alpha-Al2O3 in R-3c, P migration by the interstitial mechanism, path: the lowest for long-range travel, charge -1
functional: DFT-PBEsol
remark: a rival form or path lies close; not checked against measurements
lowest principal value of the migration dipole tensor, P_saddle − ⟨P_ground⟩ with the ground state averaged over its orientations (positive when it dilates the lattice): -0.6 eV
intermediate principal value of the saddle-point elastic dipole tensor relative to the orientation-averaged ground state (positive = expansive): 4.7 eV
largest principal value of the saddle-point elastic dipole tensor relative to the orientationally averaged ground-state dipole tensor (positive for lattice expansion): 22.3 eV

regular Si-O bond near the interface of SiO2 on Si(001), 0.7 Å into the amorphous SiO2 from interface 1, total charge 0, reaction: among the atoms of Si-O + H2O, a step that breaks O-H and forms Si-O and O-H
functional: r2SCAN + harmonic transition-state theory
remark: one path at one site in one model; a more direct path may be much lower; only H's modes are counted; no tunnelling; not checked against measurements
KIE (k_H/k_D) of the reverse reaction at 125 °C: 3.3
KIE (k_H/k_D) of the reverse reaction at 400 °C: 2.2